First-principles data

formula	method	remark	segregation energy, E_seg, with respect to the most stable bulk site in Ru (negative for attraction) [eV]
Ge diffusion along the (10-11)[1-210] symmetric tilt grain boundary in hcp Ru	RPBE	the same calculation in r2SCAN missed its lab check	-0.64